## C15H19ClN2Pd (P-1)
r2SCAN+rVV10 results
nitrogen 2p occupation number per atom: 3.4
normalized first moment of the occupied N 2p projected density of states about the VBM: -6.03 eV
hydrogen 1s occupation number per atom: 0.6
normalized first moment of the occupied H 1s projected density of states about the VBM: -5.96 eV
palladium 4d occupation number per atom: 8.8
normalized first moment of the occupied Pd 4d projected density of states about the VBM: -1.59 eV

## monoclinic Li6NiCoC2O14P2 (Pm, No. 6)
r2SCAN+U results
phosphorus 3p occupation number per atom: 1.1
normalized first moment of the occupied P 3p projected density of states about the VBM: -5.77 eV
oxygen 2p occupation number per atom: 5.0
normalized first moment of the occupied O 2p projected density of states about the VBM: -3.55 eV

## orthorhombic intermetallic Sr2Ir2Al (Immm, No. 71)
DFT-r2SCAN results
iridium 5d occupation number per atom: 8.4
occupied Ir 5d band center relative to the Fermi level: -2.25 eV
aluminum 3p occupation number per atom: 2.3
occupied Al 3p band center relative to the Fermi level: -2.94 eV

## ZrTi2NiPd3As4 (Pm)
DFT-r2SCAN results
zirconium 4d occupation number per atom: 3.2
occupied Zr 4d band center relative to the Fermi level: -2.98 eV
titanium 3d occupation number per atom: 2.9
occupied Ti 3d band center relative to the Fermi level: -2.18 eV
nickel 3d occupation number per atom: 8.9
occupied Ni 3d band center relative to the Fermi level: -2.08 eV

## cubic intermetallic HfCo4Rh (F-43m, No. 216)
DFT-r2SCAN results
hafnium 5d occupation number per atom: 3.2
occupied Hf 5d band center relative to the Fermi level: -2.94 eV
cobalt 3d occupation number per atom: 7.7
occupied Co 3d band center relative to the Fermi level: -3.01 eV
rhodium 4d occupation number per atom: 8.3
occupied Rh 4d band center relative to the Fermi level: -2.81 eV

## rhombohedral chromium manganese cobalt silicide (CrMn4Co10Si5) (R-3m, No. 166)
DFT-r2SCAN results
silicon 3p occupation number per atom: 3.2
occupied Si 3p band center relative to the Fermi level: -4.76 eV

## monoclinic thallium copper protactinium sulfide (TlCuPaS4) (P2_1/m, No. 11)
DFT-r2SCAN results
protactinium 5f occupation number per atom: 1.7
occupied Pa 5f band center relative to the Fermi level: -1.99 eV
sulfur 3p occupation number per atom: 4.4
occupied S 3p band center relative to the Fermi level: -3.26 eV

## monoclinic tantalum pentabromide (C2/m, No. 12)
r2SCAN+rVV10 results
tantalum 5d occupation number per atom: 3.4
bromine 4p occupation number per atom: 5.2
normalized first moment of the occupied Br 4p projected density of states about the VBM: -1.88 eV